Computed values

When the Sb jump along Si(0)-Si(+1)-O (entry 40, Si-Si distance 2.33 Å, Si-O-Si angle 140°) in model A of the Si(111)-SiO2 interface strained by +5.0% is calculated with r2SCAN (CP2K, on a learned potential's structure, spin orbit: False), the reaction energy ΔE for the diffusion step is 1.38 eV and the E_mig is 1.85 eV.
When the Pb diffusion hop along the Ge–Si¹⁺–O path with Ge on the Si⁰ site in Si(110)/SiO2 interface model C (entry 45, d(Si–Si) = 2.39 Å, ∠Si–O–Si = 141°) at strain ε = +3.2% is calculated with PET-MAD (a learned potential), the formation energy referenced to the atom in crystalline Si is 2.34 eV and the reaction energy ΔE for the diffusion step is -1.56 eV.